Calculated properties

- Y2H2TeSe3 [Pm]: HSE06+D3 calculated band gap E_g 1.9 eV
- LiSc2NbO6 [R3]: PBEsol average electron effective mass 2.40 m₀
- KGaPH [P3m1]: r²SCAN (remark: without LO-TO splitting) highest optical phonon frequency at Γ 1619 1/cm
- Ta6NiPt [Pm-3]: PBEsol (remark: without LO-TO splitting) highest optical phonon frequency at Γ 264 1/cm
- YZrSb [I4/mmm]: r²SCAN cell volume per atom 25 Å3/atom
- Hg7Se3Te4 [R3m]: Stillinger-Weber (force field) bulk modulus B_0 46 GPa
- HfSSe [P3m1], +1% biaxial strain in the (0001) plane: SOGGA11 calculated minimum direct energy gap 1.423 eV
- Pt5Zn [Cmmm]: MACE-MPA-0 (machine-learned potential) (remark: without LO-TO splitting) highest optical phonon frequency at Γ 172 1/cm
- Mg3Al [Fmmm]: SCAN D(E) averaged from about 0.4 eV below to about 0.4 eV above E_F 0.402 states/eV per atom
- zinc blende Si0.5Ge0.5, +1.5% biaxial strain in the (111) plane: Tersoff (force field) E_strain 5.852 meV per atom, average in-plane stress (tensile positive) 2.872 GPa
- CrAl3 [I4/mmm]: rSCAN net spin moment 0.0 μB per atom
- Zn2PS4 [I-42m]: PBEsol enthalpy of formation -0.4 eV atom⁻¹